Q: What does ωB97M-V//ωB97X-D3(BJ) give for the encounter complex for gas-phase conversion of RhCl(PF3)2 and Al(C2H5)3 into Rh(C2H5)(PF3)2 and Al(C2H5)2Cl by ligand exchange (S = 0) (remark: not checked against measurements)?
A: The 298 K enthalpy referenced to the isolated reactants is -143.7 kJ/mol.

Task: estimate the r2SCAN+rVV10 result for the etch step (*Ge)2(*GeH)GeCl + Cl(g) → (*Ge)2GeCl2 + *GeH• (Cl• breaking the Ge-Ge dimer bond) on Ge(100) 2×1 with both atoms of every dimer bearing one H (1.28 nm² supercell) (remark: its electronic state is in doubt; the etchant has already bound at the start; the saddle may be that of another motion; without the halogen atom's spin-orbit coupling).
Answer: ΔZPE of the transition state relative to the separated reactants 0.01 eV

Task: estimate the r2SCAN+rVV10 result for a 2-atom Rh cluster on hydroxylated monoclinic HfO2(-111), with 2.3 terminal OH and 2.3 bridging OH per nm² (lowest-lying isomer found, unreacted with the support) (remark: this method missed its lab check; may include a change of the surface itself; rests on an intact structure that is metastable against reacting with the surface).
Answer: per-atom dissociation energy of the supported cluster into isolated adatoms 0.21 eV and binding energy of one atom to the rest of the adsorbed cluster, relative to an isolated adatom (positive if bound) 0.43 eV

Task: estimate the r2SCAN+rVV10 result for the band of the C-H stretch of CH bonded to two C and Ru (5 modes per cell) at the reacting site after the step RuCp2 → Ru(C5H5)* + C5H5* on clean Ta(110) (1.2 nm² surface cell) (remark: not checked against measurements; the product may have lower forms).
Answer: out-of-plane IR intensity per cell 2.2 km/mol

Task: estimate the PBEsol at r2SCAN's lattice result for Ti on Hf's site next to interstitial H in HfSiO4 (I41/amd) (charge 0, C1 symmetry, local vibrational mode: the 2nd highest of 3, in a phonon gap) (remark: its lab check passed, but had no case like this).
Answer: harmonic vibrational frequency 785 cm⁻¹

Task: estimate the harmonic transition-state theory on optB88-vdW//rev-vdW-DF2 result for the reaction Rh(cod)(Cp)* → Rh(cyclo[CCH2CH2CHCHCH2CH2CH])(Cp)* + H* on Rh(211) precovered with 7.9 O per nm² (1.78 nm² cell, cod: 1,5-cyclooctadiene) (remark: the same calculation in rev-vdW-DF2 missed its lab check on clean surfaces' barriers; the barrier may be too high, as the path starts above the reactants' lowest state; the layer rearranges into a higher form than its reference, and a lower one may exist; may be too fast, as any rise to the separated fragments isn't counted).
Answer: common logarithm of the reaction probability per surface collision from the gas phase at 300 °C, layer blocking not included -3.8

Q: What does r2SCAN meta-GGA give for wurtzite AlN with Mg on 16.7% of the cation sites and Si on 16.7% of the cation sites ((0001) film at -1% biaxial strain, one quasi-random Al32Mg8Si8N48 cell, uniform polarization reversal through the layered hexagonal structure) (remark: not checked against measurements)?
A: The barrier height for polarization switching is 507.4 meV per formula unit, the energy of the switched state relative to the initial state, with the dopant sites unchanged is 1.0 meV per formula unit and the spontaneous polarisation along c, taken as half the switched charge is 138.9 μC/cm².

Q: What does r2SCAN+rVV10 on rescaled rev-vdW-DF2 geometries give for Rh in place of one Mo atom 1.2 Å below the Si-terminated hexagonal MoSi2(10-11) surface (remark: the same calculation in rev-vdW-DF2 missed its lab check on pure metals)?
A: The E_sub (Rh replacing Mo, solid Rh and Mo as references) is -0.37 eV and the energy of segregation from the corresponding site 4.6 Å deep to this site (negative if favorable) is -0.76 eV.

Task: estimate the PBEsol ΔSCF on r2SCAN+rVV10 geometries result for a C atom (bonded to 3 H and C; one of 2 alike) of intact adsorbed AlMe2(OiPr) on NH-terminated TiN(111) (1 ML of NH on the sites of the next N layer) (adsorbed at a surface density of 1.08 × 10¹⁴ per cm²) (remark: its lab check passed, but had no case like this; an idealized termination; the hole is probably overscreened in this small cell).
Answer: C 1s binding energy (referenced to the Fermi level, calibrated to one measured line) 285.52 eV

Task: estimate the r2SCAN meta-GGA result for vacancy-assisted tantalum migration in hexagonal niobium(III) nitride (P-6m2, no. 187) (substitutional on the Nb site, paired with V_Nb) (remark: not checked against measurements).
Answer: vacancy–solute binding energy, positive for attraction 0.02 eV

Q: What does HSE06 on r2SCAN geometries give for an O atom (bonded to 2 In and 2 Ga; 2.86 Å from the defect) at an O vacancy (charge +2; the missing O was bonded to 1 In, 1 Ga and 1 Zn; nearest metals Ga at 2.4 Å, Zn at 2.6 Å, In at 2.6 Å, Ga at 2.8 Å and Ga at 2.9 Å) in amorphous In-Ga-Zn oxide (In:Ga:Zn = 1:4:1) (remark: such values missed their lab check; a learned potential made the glass; the sign means little, as η is near 1)?
A: The ¹⁷O quadrupole coupling C_Q (eQV_zz/h) is 2.17 MHz.

Task: estimate the r2SCAN-D4//ωB97X-D3(BJ) result for the gas-phase dissociative electron attachment e⁻ + Ru(CO)(tBu-dad) → Ru(CO) + tBu-dad⁻ (tBu-dad: 1,4-di-tert-butyl-1,4-diazabutadiene) (remark: not checked against measurements; a ground state's spin is unsure).
Answer: 0 K thermochemical threshold energy 2.63 eV

Task: estimate the HSE06 hybrid DFT result for interstitial Au in As2Se3 (C2/m) (remark: a lower state may be missing; this method missed its lab check).
Answer: lower limit of the stable charge states -1 e

Q: What does optB88-vdW on rev-vdW-DF2 geometries give for an ordered monolayer of the alcohol C12H26O (R-OH → RO* + H*, R = dodecyl, H* on a surface anion) on clean β-Ga2O3 (010) surface (remark: not checked against measurements; the uncoated surface has a lower, rebuilt form; a small difference, which magnifies errors)?
A: The differential reaction energy per molecule from 2.91 to 4.37 molecules/nm² (negative = favorable) is -2.8 eV.

Task: estimate the r2SCAN meta-GGA result for an extra Ni atom in amorphous InGaZnO4 (charge +3, mean over cells' lowest sites) (remark: a learned potential made the glass).
Answer: Ni Bader charge 1.41 e and total magnetic moment 1 μ_B

Task: estimate the r2SCAN meta-GGA result for palladium on the gallium site in gallium monophosphide (spin state with total moment 2 μB for defect charge -1 and 1 μB for defect charge -2) (remark: the spin is unsure; such energies were too low in their lab check).
Answer: vertical luminescence energy for conduction-band electron capture, initial defect charge -1 0.49 eV, vertical electron photoionization energy of the defect in charge state -2 0.81 eV, E_em for hole capture at q = -2 (vertical, if radiative) 1.04 eV and vertical valence-band-to-defect transition energy, initial charge -1 1.35 eV

Task: estimate the DFT (PBEsol) result for a single Zr atom adsorbed at a close-packed step of Ir(100) (remark: the same calculation in r2SCAN+rVV10 missed its lab check on metal adatoms).
Answer: adsorption energy at the step foot, relative to the free atom (negative = bound) -9.801 eV

Task: estimate the HSE06 on r2SCAN+rVV10 geometries result for layered hexagonal Al0.75Sc0.25N, held flat, with Zr substituted on 6.25% of cation sites and 2.08% of cation sites left vacant for charge compensation (epitaxially strained to the (0001) plane of the wurtzite phase at -3% biaxial strain, single Al32Sc12Zr3N48 SQS) (remark: not checked against measurements).
Answer: relative energy (wurtzite film = 0) 383.5 meV per formula unit

Task: estimate the r2SCAN meta-GGA result for an O atom (bonded to 1 In and 2 Ga; 2.71 Å from the defect) at interstitial H (charge -1; as H on metal; nearest metals Ga at 1.5 Å, In at 2.5 Å, Ga at 2.6 Å, Ga at 3.1 Å and In at 3.4 Å) in amorphous In-Ga oxide (In:Ga = 2:1) (remark: such values missed their lab check; a learned potential made the glass; usually not the lowest form at this charge; includes a lasting rearrangement of the glass).
Answer: ¹⁷O quadrupole coupling C_Q (eQV_zz/h) 5.94 MHz and quadrupole asymmetry parameter η 0.20

Q: What does optB88-vdW on rev-vdW-DF2 geometries give for an ordered monolayer of the thiol C18H38S (R-SH → RS* + ½ H2, R = octadecyl) on bare W(110) (remark: not checked against measurements; a small difference, which magnifies errors)?
A: The differential reaction energy per molecule from 3.54 to 4.04 molecules/nm² (negative = favorable) is -4.2 eV and the differential reaction energy per molecule from 4.04 to 4.72 molecules/nm² (negative = favorable) is -4.6 eV.

Task: estimate the ωB97M-V//r2SCAN+rVV10 result for the etch reaction SrF2(s) + 2 NH3(g) → Sr(NH2)2(g) + 2 HF(g) of SrF2 (bulk) (Fm-3m) (remark: only r2SCAN+rVV10 has a lab check's verdict).
Answer: overall reaction energy, normalised to the number of atoms removed 7.95 eV

Q: What does RPBE on rescaled r2SCAN geometries give for one nitrogen atom introduced into the amorphous TaC structure (single model, transition state limiting the easiest long-range path, neighbours C (1.46 Å), Ta (1.93 Å), Ta (1.96 Å), Ta (2.46 Å), ZPE not included) (remark: not checked against measurements; for H in metallic glasses such barriers are mostly above the measured ones; a learned potential made the glass)?
A: The activation energy for permeation per atom relative to N2 gas is 2.33 eV.

Task: estimate the DD-RSH-CAM result for iridium on the zinc site in cubic MgZn7Se8 (F-43m, no. 216) (ordered alloy, Wyckoff position 4b, coordinated by 4 Se at an average distance of 2.47 Å) (remark: spin-orbit coupling matters here, and is left out; less sure for a partly filled d or f shell).
Answer: (+2/+1) defect level above the top of the valence band 0.35 eV, (+2/+1) defect level below the bottom of the conduction band 2.85 eV, (+1/0) defect level above the top of the valence band 0.81 eV, donor ionization energy (+1/0) 2.39 eV, acceptor ionization energy (0/-1) 2.72 eV and (0/-1) defect level below the bottom of the conduction band 0.48 eV

Task: estimate the r2SCAN meta-GGA result for an O atom (bonded to 2 In and 2 Zn; 3.80 Å from the defect) at an O vacancy (charge 0; the missing O was bonded to 2 In, 1 Ga and 1 Zn; nearest metals In at 1.7 Å, Ga at 1.8 Å, Zn at 2.2 Å, In at 2.4 Å and In at 3.4 Å) in amorphous In-Ga-Zn oxide (In:Ga:Zn = 3:2:1) (remark: not checked against measurements; a learned potential made the glass; with the core hole its sign may differ).
Answer: O 1s XPS binding energy shift (initial-state approximation) referenced to the mean of all O sites in the defect-free film 0.07 eV and initial-state O 1s core-level binding energy shift relative to the same atom in the defect-free structure 0.02 eV

Task: estimate the transition-state theory on PBEsol with r2SCAN+rVV10's prefactor result for a lone Rh adatom at a square-microfaceted A step on Re(0001) (remark: the same calculation in r2SCAN+rVV10 missed its lab check on barriers; the prefactor is assumed, and may be tenfold off).
Answer: exchange rate per path for step descent at 25 °C 0.23 s⁻¹, exchange rate per path for step descent at 100 °C 100 s⁻¹, exchange rate per path for step descent at 250 °C 100000 s⁻¹ and exchange rate per path for step descent at 400 °C 4.9e+06 s⁻¹

Task: estimate the optB88-vdW on rev-vdW-DF2 geometries result for an ordered monolayer of the phosphonic acid C6H6F9O3P (R-PO(OH)2 → RPO3H* + ½ H2, R = 1H,1H,2H,2H-perfluorohexyl) on clean Au(111) (surface density 2.29 molecules per nm², 1 in each cell) (remark: not checked against measurements; noisy by about 0.05 eV; without the herringbone reconstruction).
Answer: substrate workfunction (WF) before SAM deposition 5.50 eV

Task: estimate the r2SCAN on r2SCAN+rVV10 geometries result for S-site-doped 2H-WS2 (P63/mmc) with an atomic ratio Si/(S + Si) of 2.08% (7.7×10²⁰ cm⁻³) (bulk layered material, ordered neutral dopants, lattice constants fixed at pristine r2SCAN+rVV10 values, SOC neglected) (remark: not checked against measurements).
Answer: height of the conduction valley at 0.25 of the K-to-H distance above the conduction band minimum in the pristine host 0.168 eV and change in the conduction valley energy at 0.25 of the K→H path relative to the band edge due to doping 0.022 eV

Task: estimate the HSE06 at r2SCAN's lattice result for nitrogen on the carbon site complexed with a carbon-on-silicon antisite defect in 4H-carborundum (4H structure, net charge 0, Cs-symmetric geometry).
Answer: ⟨d(C–C)⟩ over 3 C neighbors of the defect C 1.567 Å and average N–Si bond length over 3 bonds to the defect N 1.769 Å

Task: estimate the rev-vdW-DF2 result for CH3CH2OH* on tmm-precovered Ru(0001) (2.9 tmm/nm²) (1.02 nm² cell, tmm: trimethylenemethane) (remark: this method missed its lab check on clean surfaces; it binds differently on the clean surface).
Answer: change in adsorbate binding energy from the clean surface (positive = weakened, negative = strengthened) 0.52 eV

Q: What does DD-RSH-CAM give for magnesium in an interstitial position in cubic InAl3As4 (P-43m, no. 215) (ordered alloy) (remark: the guest may have taken a host atom's site)?
A: The Mg–As nearest-neighbour bond length for charge 0 is 2.44 Å.

Q: What does transition-state theory with Eckart tunneling on PBE0-D3(BJ)//ωB97X-D3(BJ) give for the gas-phase insertion TaH3Cp2 + GeH2 → TaH2(GeH3)Cp2 (remark: the same calculation in ωB97M-V missed its lab check on rates; in ωB97M-V at 300 °C it's limited by collisions, so only an upper bound; overstated, as the saddle lies below the reactants; may be far slower at low pressure)?
A: The log10 k_HPL at 100 °C (k in cm³/molecule/s) is -9.5, the log10 k_HPL at 200 °C (k in cm³/molecule/s) is -9.5, the log10 k_HPL at 300 °C (k in cm³/molecule/s) is -9.5 and the log10 k_HPL at 400 °C (k in cm³/molecule/s) is -9.4.

Q: What does r2SCAN meta-GGA give for nickel diffusing interstitially in anatase (titanium(IV) oxide) (path: the lowest for long-range travel, charge +2) (remark: a rival form or path lies close; the supercell may bias an open shell's anisotropy; not checked against measurements)?
A: The dE_m/dε for in-plane biaxial strain, (001) plane (ε > 0 in tension) is 63 meV/%, the minimum strain derivative of the migration barrier over orientations, uniaxial stress along [100] (tensile strain positive) is -38 meV/% and the max. dE_m/dε over orientations (uniaxial stress ∥ [100], tensile ε > 0) is 89 meV/%.